Calculated properties

r²SCAN ΔSCF run on amorphous In-Ga-Zn oxide (In:Ga:Zn = 4:1:1), metal atom (of those within 4 Å) whose 1s level changes most at an O vacancy (charge +2) (remark: not checked against measurements; a learned potential made the glass; most sites include a lasting rearrangement of the glass) finished: In 3d ΔBE spread (1σ over the 22 selected sites that are In) = 0.35 eV